Calculated properties

- BaSr2As2 (P-3m1): r2SCAN meta-GGA (remark: doubtful: the cell and its end members may not have kept one structure) alloy formation enthalpy from the P-3m1 parent compounds Sr3As2 and Ba3As2 -31.07 meV per atom